Simulation summary

substitutional C on the Si sublattice at the Σ5 (310)/[001] STGB in fluorite CoSi2, solute replacing Si at 2.5 Å from the GB plane, coverage of 1 atom per 0.89 nm² / r2SCAN (remark: not checked against measurements) / segregation energy from a substitutional site in bulk CoSi2 (negative if bound) -0.69 eV